Simulation summary

monoclinic HfO2 (P21/c), In on Hf's site next to Ta on Hf's site, charge +1, spin 1/2, about C1 symmetry, nucleus: O with 3 Hf at 2.03 to 2.16 Å, 2.74 Å from the atom with the most spin
functional: HSE06 hybrid DFT
net p spin on the atom (in its PAW sphere): 0.054 electrons

α-Al2O3 (R-3c), Cl on O's site next to Y on Al's site, charge 0, spin 1/2, about C1 symmetry, nucleus: O with 4 Al at 1.86 to 1.99 Å, 3.13 Å from the atom with the most spin
functional: HSE06 hybrid DFT
remark: this charge is never the stable one
net p spin on the atom (in its PAW sphere): 0.009 electrons